clean Si(100)-p(2×2) surface with asymmetric dimers, surface Si atom (bonded to 3 Si, and to F of the adsorbate; 0.6 Å below the adsorbate-free surface's top heavy atom) beside intact adsorbed CH3F, areal coverage of 0.85 per square nanometer; r2SCAN ΔSCF on r2SCAN+rVV10 geometries; EB(Si 2p3/2) (adsorbate-free surface E_vac = 0, calibrated to one experimental line): 105.19 eV; Si 2p3/2 BE shift from the substrate signal: 0.94 eV; Si 2p3/2 BE shift from the substrate line (initial-state part only): 0.94 eV; Si 2p3/2 core-level shift from the substrate line (final-state part only): 0.00 eV